crystal, space group, case, functional, result
(1 1 6)-oriented Bi2AlIn surface, I-42d, -, r2SCAN, surface energy 0.45 J/m²
orthorhombic Bi2SiO5, Cmc2_1, -, HSE06, calculated direct gap Eg^dir 4.02 eV; calculated electronic band gap Eg with SOC included 3.69 eV
scheelite-type SrMoO4, I41/a, -, r2SCAN+U, "four-phonon contribution to the total scattering rate of heat-carrying phonons at 300 K (BTE, r2SCAN+U) 7.4 %"
BiSc3B4O12, R3, temperature: 300, r2SCAN, c-axis lattice thermal conductivity at 300 K from the Boltzmann transport equation with r2SCAN 3.59 W m-1 K-1